crystal	system	theory	remark	result
bare monoclinic HfO2(-111)	band of the antisymmetric Mo-F stretch of F bonded to Hf and Mo (one mode per cell) at the reacting site after the step MoF6 → MoF5* + F*, 1.3 nm² cell	r2SCAN+rVV10	other bonds also changed, which the equation doesn't show; the product may have lower forms; less sure, as it couples to atoms that were held	fraction of the band's vibrational character from the assigned motion 57 %
O vacancy with 2 added H atoms near the amorphous Al$_2$O$_3$/amorphous SiO$_2$ interface	2.6 Å into the a-Al$_2$O$_3$ from interface 1	HISS	one site in one model; the passivant doesn't stay bonded at the defect; includes a wider rearrangement of the stack; an unsure charge correction; the same calculation in HSE06 missed its lab check	(+4/+2) charge transition level above the VBM of amorphous Al$_2$O$_3$ 2.48 eV